First-principles data

MnSrF$_{6}$ (R$\bar{3}$m, #166) by PET-OMat-S (machine-learned potential) → elastic constant C$_{44}$ 22.59 GPa, Voigt-Reuss-Hill Poisson ratio ν$_{VRH}$ 0.372, isotropic aggregate V$_{P}$ 4.279 km/s, v$_{t}$ (polycrystal) 1.934 km/s, θ$_{D}$^el 275.3 K
Fe$_{2}$BaSi$_{2}$N (I4/mmm, #139) by MACE-MPA-0 (machine-learned potential) → elastic constant C$_{44}$ 45.83 GPa, Voigt-Reuss-Hill Poisson ratio ν$_{VRH}$ 0.297, isotropic aggregate V$_{P}$ 5.201 km/s, v$_{t}$ (polycrystal) 2.795 km/s, θ$_{D}$^el 368.7 K
CsGeH$_{3}$ (R3m, #160) by PET-OMAD-S (machine-learned potential) → elastic constant C$_{44}$ 5.41 GPa, Voigt-Reuss-Hill Poisson ratio ν$_{VRH}$ 0.234, isotropic aggregate V$_{P}$ 2.245 km/s, v$_{t}$ (polycrystal) 1.322 km/s, θ$_{D}$^el 163.8 K
BeZnSi2P4 (I-4) by PET-MAD-S 1.6 (machine-learned potential) → elastic constant C$_{44}$ 77.79 GPa, Voigt-Reuss-Hill Poisson ratio ν$_{VRH}$ 0.218, isotropic aggregate V$_{P}$ 7.570 km/s, v$_{t}$ (polycrystal) 4.546 km/s, θ$_{D}$^el 572.9 K
ScAl4N5 (I-4m2) by PET-MAD-S 1.6+D3(BJ) (machine-learned potential) → elastic constant C$_{44}$ 103.8 GPa, Voigt-Reuss-Hill Poisson ratio ν$_{VRH}$ 0.288, isotropic aggregate V$_{P}$ 9.649 km/s, v$_{t}$ (polycrystal) 5.269 km/s, θ$_{D}$^el 785.1 K
In$_{2}$Cu$_{3}$PdZr$_{2}$ (P$\bar{4}$m2, #115) by MACE-MPA-0 (machine-learned potential) → elastic constant C$_{44}$ 75.52 GPa, Voigt-Reuss-Hill Poisson ratio ν$_{VRH}$ 0.314, isotropic aggregate V$_{P}$ 4.724 km/s, v$_{t}$ (polycrystal) 2.458 km/s, θ$_{D}$^el 317.5 K
Zn$_{3}$Mg$_{2}$Se$_{3}$Te$_{2}$ (R3m, #160) by MACE-MPA-0+D3(BJ) (machine-learned potential) → elastic constant C$_{44}$ 12.19 GPa, Voigt-Reuss-Hill Poisson ratio ν$_{VRH}$ 0.350, isotropic aggregate V$_{P}$ 3.950 km/s, v$_{t}$ (polycrystal) 1.896 km/s, θ$_{D}$^el 212.7 K
AlGaPt$_{2}$Sr (I$\bar{4}$m2, #119) by MACE-MPA-0 (machine-learned potential) → elastic constant C$_{44}$ 35.30 GPa, Voigt-Reuss-Hill Poisson ratio ν$_{VRH}$ 0.354, isotropic aggregate V$_{P}$ 3.520 km/s, v$_{t}$ (polycrystal) 1.675 km/s, θ$_{D}$^el 205.4 K